First-principles data

K$_{2}$SnO$_{2}$ (P2$_{1}$2$_{1}$2$_{1}$) by r2SCAN => phonon cutoff frequency 624 cm^-1, highest longitudinal-optic mode frequency at the Brillouin zone centre 624 cm^-1, average phonon frequency ⟨ω⟩ 216 cm^-1, Debye temperature from the mean lattice vibrational frequency 415 K, largest frequency gap in the phonon band structure 80 cm^-1, zero-point energy (ZPE) 40.2 meV atom⁻¹
Ba$_{3}$MnS$_{5}$ (I4/mcm) by r²SCAN+rVV10 (remark: may be too low, without LO-TO splitting) => phonon cutoff frequency 462 cm^-1
LiTmSiO$_{4}$ (Pnma) by r2SCAN => phonon cutoff frequency 1078 cm^-1, highest longitudinal-optic mode frequency at the Brillouin zone centre 1078 cm^-1, average phonon frequency ⟨ω⟩ 421 cm^-1, Debye temperature from the mean lattice vibrational frequency 807 K, largest frequency gap in the phonon band structure 168 cm^-1, zero-point energy (ZPE) 78.2 meV atom⁻¹
TlHgO (C2/m) by r²SCAN+rVV10 => phonon cutoff frequency 581 cm^-1, highest longitudinal-optic mode frequency at the Brillouin zone centre 580 cm^-1
β-Si3N4 (P63/m) by r2SCAN => phonon cutoff frequency 1144 cm^-1, highest longitudinal-optic mode frequency at the Brillouin zone centre 1144 cm^-1, average phonon frequency ⟨ω⟩ 625 cm^-1, Debye temperature from the mean lattice vibrational frequency 1199 K, largest frequency gap in the phonon band structure 120 cm^-1, zero-point energy (ZPE) 116.3 meV atom⁻¹ [measured: Si3N4 (phase not stated): Debye temperature = 1248 K]
Mg$_{2}$HgZnS$_{4}$ (I$\bar{4}$2m) by r2SCAN => phonon cutoff frequency 399 cm^-1, highest longitudinal-optic mode frequency at the Brillouin zone centre 398 cm^-1, average phonon frequency ⟨ω⟩ 214 cm^-1, Debye temperature from the mean lattice vibrational frequency 411 K, largest frequency gap in the phonon band structure 18 cm^-1, zero-point energy (ZPE) 39.8 meV atom⁻¹
Tb$_{3}$FeGaS$_{7}$ (P6$_{3}$) by r2SCAN => phonon cutoff frequency 398 cm^-1, highest longitudinal-optic mode frequency at the Brillouin zone centre 398 cm^-1, average phonon frequency ⟨ω⟩ 194 cm^-1, Debye temperature from the mean lattice vibrational frequency 372 K, largest frequency gap in the phonon band structure 50 cm^-1, zero-point energy (ZPE) 36.1 meV atom⁻¹
BaZn (Pm$\bar{3}$m) by r2SCAN => phonon cutoff frequency 100 cm^-1, average phonon frequency ⟨ω⟩ 69 cm^-1, Debye temperature from the mean lattice vibrational frequency 132 K, largest frequency gap in the phonon band structure 0 cm^-1, zero-point energy (ZPE) 12.8 meV atom⁻¹, gravimetric heat capacity at constant volume (298 K) 0.244 J g⁻¹ K⁻¹
Ba$_{3}$NiSn$_{2}$O$_{9}$ (P$\bar{3}$m1) by r²SCAN+U (remark: may be too low, without LO-TO splitting) => phonon cutoff frequency 730 cm^-1
CuZrF$_{6}$ (P$\bar{1}$) by r2SCAN => phonon cutoff frequency 658 cm^-1, highest longitudinal-optic mode frequency at the Brillouin zone centre 658 cm^-1, average phonon frequency ⟨ω⟩ 264 cm^-1, Debye temperature from the mean lattice vibrational frequency 506 K, largest frequency gap in the phonon band structure 23 cm^-1, zero-point energy (ZPE) 49.0 meV atom⁻¹
Pb$_{2}$ZrTiO$_{6}$ (I4mm) by r2SCAN (remark: has imaginary modes) => phonon cutoff frequency 809 cm^-1
ScAuGe (P63mc) by r2SCAN (remark: may be too low, without LO-TO splitting) => phonon cutoff frequency 255 cm^-1
LaV(PO4)2 (C2) by r²SCAN+U => phonon cutoff frequency 1197 cm^-1, highest longitudinal-optic mode frequency at the Brillouin zone centre 1188 cm^-1, average phonon frequency ⟨ω⟩ 480 cm^-1, Debye temperature from the mean lattice vibrational frequency 921 K, largest frequency gap in the phonon band structure 236 cm^-1, zero-point energy (ZPE) 89.3 meV atom⁻¹
Ba5CaTe6 (C2/m) by r²SCAN+rVV10 => phonon cutoff frequency 162 cm^-1, highest longitudinal-optic mode frequency at the Brillouin zone centre 162 cm^-1, average phonon frequency ⟨ω⟩ 87 cm^-1, Debye temperature from the mean lattice vibrational frequency 167 K, largest frequency gap in the phonon band structure 0 cm^-1, zero-point energy (ZPE) 16.2 meV atom⁻¹
LiNdP$_{4}$N$_{8}$ (Pnma) by r2SCAN => phonon cutoff frequency 1266 cm^-1, highest longitudinal-optic mode frequency at the Brillouin zone centre 1266 cm^-1, average phonon frequency ⟨ω⟩ 581 cm^-1, Debye temperature from the mean lattice vibrational frequency 1115 K, largest frequency gap in the phonon band structure 13 cm^-1, zero-point energy (ZPE) 108.1 meV atom⁻¹
Nd$_{2}$Cu$_{2}$Cd (Cmmm) by r2SCAN => phonon cutoff frequency 187 cm^-1, average phonon frequency ⟨ω⟩ 100 cm^-1, Debye temperature from the mean lattice vibrational frequency 193 K, largest frequency gap in the phonon band structure 6 cm^-1, zero-point energy (ZPE) 18.7 meV atom⁻¹, gravimetric heat capacity at constant volume (298 K) 0.231 J g⁻¹ K⁻¹